Task: estimate the DFT-PBEsol result for In3BNSb3 [R3m] (remark: without LO-TO splitting).
Answer: highest zone-center phonon frequency 524 cm-1

Task: estimate the PET-OMAD-S (machine-learned potential) result for IrRhZn4Si2 [P-6m2] (remark: without LO-TO splitting).
Answer: highest zone-center phonon frequency 408 cm-1

Q: What does DFT-r2SCAN give for BaIn2PbO6 [R-3] (remark: without LO-TO splitting)?
A: The highest zone-center phonon frequency is 511 cm-1.

Q: What does PET-OMat-S (machine-learned potential) give for Cd4MnSeTe4 [R3m] (remark: not the ground state; without LO-TO splitting)?
A: The highest zone-center phonon frequency is 190 cm-1.

Task: estimate the DFT-r2SCAN result for AgTlSe [Pnma] (-1.6% equibiaxial strain in (010)) (remark: without LO-TO splitting).
Answer: highest zone-center phonon frequency 158 cm-1

Q: What does MACE-MPA-0 (machine-learned potential) give for Ag2ZnGeTe4 [I-4] (+2.4% shear strain between [100] and [001]) (remark: without LO-TO splitting)?
A: The highest zone-center phonon frequency is 184 cm-1.

Task: estimate the DFT-PBEsol result for ZnGa2STe2Se [P1] (-1.6% biaxial strain in the (100) plane) (remark: without LO-TO splitting).
Answer: highest zone-center phonon frequency 319 cm-1

Q: What does DFT-HSE06 give for Sr2NbO4 [I4/mmm] (+2% uniaxial strain along [110]) (remark: without LO-TO splitting)?
A: The highest zone-center phonon frequency is 601 cm-1.